{"compound": "LaY5Sb6", "space_group": "No. 12", "system": "(010) surface, 19.6 Å thin film", "method": "DFT-r2SCAN", "calculated E_g [eV]": 0.00}
{"compound": "Ta3NbW4", "space_group": "No. 107", "method": "DFT-PBEsol", "calculated E_g [eV]": 0.00}
{"compound": "ZrPdIn2", "space_group": "Cmcm", "system": "(001) surface, 3.5 Å film", "method": "r²SCAN+SOC", "calculated E_g [eV]": 0.00}
{"compound": "Ta2Ni3", "space_group": "No. 129", "system": "(110) surface, 4.4 Å thin film", "method": "r²SCAN+rVV10", "calculated E_g [eV]": 0.00}